Computed values

Within PET-OMat-S+D3(BJ) (machine-learned potential), Ca substituting for Y (site 1 of 2) in LaY2Sc3O9 (P1) (1 in 4) is found to have an energy of substitution of 3.05 eV.